atomically adsorbed chlorine on F-covered Mo₃Si(110) (Si-terminated, initial F coverage 14.8 per nm²), 1.35 nm² cell
functional: rev-vdW-DF2
remark: the surface itself rearranges; the layer has a lower arrangement that the search missed; may include a further rebuilding of the surface
shortest Cl-Mo distance (adsorbate Cl, surface Mo): 2.47 Å